DFT results

[HISS] model 2 of the a-SiO2/a-InGaZnO4 interface with a nearby oxygen vacancy, z = 5.7 Å into a-SiO2 (z = 0 at interface 2), bonding neighbors: 2 Si (remark: one site in one model; a metastable level in HSE06; a lower state of another sort isn't counted; not converged with the cell's size; the same calculation in HSE06 missed its lab check): thermodynamic charge-state transition energy (+2/+1) measured from the valence band top of amorphous InGaZnO4 = 3.35 eV